{"formula": "M-phase (P21/c) ZrO2 (100) film with 6 layers of metal ions and vacuum on both sides", "case": "at -1.5% biaxial strain, bare", "xc": "r2SCAN+rVV10", "remark": "not checked against measurements", "longitudinal in-plane stress along the cell's 5.16 Å side in an equally strained bulk crystal (tension taken as positive) [GPa]": -6.88, "in-plane normal stress of the equally strained bulk transverse to the 5.16 Å lattice vector (positive in tension) [GPa]": -4.24, "absolute value of the bulk shear stress τxy at the film's strain (x along the 5.16 Å lattice vector, z along the film normal) [GPa]": 0.01, "longitudinal surface stress along the 5.16 Å edge of the surface cell (negative if compressive) [N/m]": 1.42, "surface stress f⊥ (perpendicular to the 5.16 Å cell edge, positive for tension) [N/m]": -1.03, "magnitude of the surface shear stress along the 5.16 Å cell edge [N/m]": 0.00}